Calculated properties

formula & system & theory & remark & result \\
\hline
aqueous hydrolysis of the germanium model compound GeH2F-GeH3 at the Ge-Ge bond & microsolvated by 3 additional waters, in pure water, associative channel & r²SCAN-D4/SMD//B3LYP-D4 & this method missed its lab check & ΔG of the reactant complex vs. separated reactants (25 °C) 21.5 kJ mol⁻¹; relative Gibbs energy of intermediate 1 (adduct, 25 °C, separated reactants = 0) 70.0 kJ mol⁻¹; ΔG‡ of TS2 (Ge–Ge scission, 25 °C) measured from the separated reactants 139.9 kJ mol⁻¹; Gibbs energy of the 2nd intermediate with respect to the infinitely separated reactants at 25 °C (bond ruptured, new group attached to the centre) 125.5 kJ mol⁻¹; Gibbs free energy of the product complex relative to the separated reactants at 25 °C 12.3 kJ mol⁻¹ \\
a-InGaZnO (In:Ga:Zn = 1:1:2) & In atom (bonded to 6 O at 2.06 to 2.44 Å), quenched structure 4, no defects & r²SCAN with semicore states & such values missed their lab check, which had only other elements; a learned potential made the glass & ¹¹⁵In NMR quadrupolar coupling parameter C_Q 231 MHz \\
HF-induced splitting of GeF3-OGe(OH)3 (GeO2 model cluster) at its Ge–O bond under aqueous conditions & 3 extra explicit H2O, [etchant] = 1 M, associative pathway & ωB97M-V/C-PCM//B3LYP-D4 & this method missed its lab check & Gibbs free energy barrier at 25 °C (largest rise from the reactants or any preceding minimum) 35.5 kJ mol⁻¹; log₁₀(k_TST/s⁻¹) per bond (25 °C, [etchant] = 1 M) 6.6 \\
gaseous Mn(NH2) & name: amidomanganese & ωB97M-V//ωB97X-D3(BJ) & not checked against measurements; a ground state's spin is unsure & adiabatic electron affinity 1.00 eV \\
TiN(111) with a complete O monolayer at the would-be N positions and 1/3 ML of H bound to O & N atom (in C5H9N2, which has no bond to the surface; bonded to 3 C; one of 2 alike) of reacted 1,3-dimethylimidazol-2-ylidene (turned into C5H9N2 (with H from the slab, with no bond to the surface)), coverage = 1.08/nm2 & r²SCAN+rVV10 & an idealized termination; other products may be lower & N-C bond length (min) 1.33 Å; longest N–C bond length 1.45 Å; vertical position with respect to the top non-H surface atom prior to adsorption 2.5 Å \\
freestanding (0001)-oriented film of wurtzite ZnO (P63mc, 3 cation layers thick) & bare, faces named by its polarization as cut & PBEsol on r²SCAN+rVV10 geometries & not checked against measurements; the film left that phase as it relaxed, and what it became depends on the search & slab energy in excess of the bulk crystal divided by the total area of both surfaces 0.919 J/m^2; energy relative to bulk wurtzite (P63mc) 345.5 meV per cation; vacuum level offset ΔE_vac (positive polar face minus negative polar face) -0.01 eV \\
silicon at the (10-11)[1-210] symmetric tilt grain boundary in hcp ruthenium & replacing Ru at the most compressed boundary site, coverage of one solute atom per 0.66 nm² & r2SCAN & this method missed its lab check & impurity segregation energy with respect to the substitutional position in bulk Ru (negative = attractive) -0.84 eV \\
a-InGaZnO (In:Ga:Zn = 5:1:6) & O atom (neighbours Zn at 2.06 Å (which has 4 O), In at 2.09 Å (4 O), In at 2.12 Å (5 O); 2.04 Å from the defect) at an O vacancy (charge +2; the missing O was bonded to 4 In; nearest metals In at 1.8 Å, In at 2.2 Å, In at 2.2 Å, In at 2.8 Å and In at 3.6 Å), 1 eV broadening, energies calibrated against the measured ZnO peak & r²SCAN with half a core hole & such values missed their lab check; a learned potential made the glass; includes a lasting rearrangement of the glass & rising-edge energy at 0.25 Mb in the O K-edge absorption spectrum 530.35 eV; absorption-weighted mean photon energy ⟨E⟩ at the O K edge from 528 to 548 eV 538.10 eV; O K-edge NEXAFS peak position (1st of 3) 533.4 eV; position of the 2nd of 3 oxygen K-edge absorption peaks 540.2 eV; hν at O K-edge XAS peak 3 of 3 542.5 eV \\
second transition state in the aqueous cleavage of the Si-N bond of Si(OH)3-N(SiH3)2 (a cluster model of silicon nitride) by HO2⁻ (keeping its O-O bond) & 3 further explicit waters, etchant at 1 mol/L, associative path; at this point: H transfer & B3LYP-D4/C-PCM & - & interatomic distance r(Si-N) for the bond to the departing group 1.994 Å; imaginary frequency magnitude 848 cm^-1 \\
bare W(110) & reaction [C5H7O2]* + HfCl4 → Cl* + [C5H7O2]HfCl3* at a full inhibitor layer of acetylacetone (enol) (bound by Hacac → C5H7O2* + ½ H2; 2.7 per nm²), 1.48 nm² cell, gas at 10 Pa & transition-state theory on r²SCAN+rVV10 & not checked against measurements; a higher saddle may lie on the way; an unconfirmed saddle; the product can fall back, so it assumes a further step that takes 1 s; with estimated vibrations & lg(r_net / s⁻¹) per site, competing pathways excluded, T = 150 °C -14.1; lg(r_net / s⁻¹) per site, competing pathways excluded, T = 250 °C -14.1; lg(r_net / s⁻¹) per site, competing pathways excluded, T = 350 °C -14.0 \\
the gas-phase ion-pair formation e⁻ + CF3I → CF3⁺ + I⁻ + e⁻ & - & PBE0-D3(BJ)//ωB97X-D3(BJ) & not checked against measurements & thermochemical threshold at 0 K 8.33 eV \\
an isolated pair of neutral Hf and Pb atoms & lowest electronic state found, positive if the Pb end is positive & scalar-relativistic r²SCAN & - & dipole moment at R = 0.45 Å -2.51 D; dipole moment at R = 0.5 Å -2.36 D; dipole moment at R = 0.6 Å -5.45 D; dipole moment at R = 0.7 Å -6.29 D; dipole moment at R = 0.8 Å -5.58 D; dipole moment at R = 0.9 Å -5.55 D \\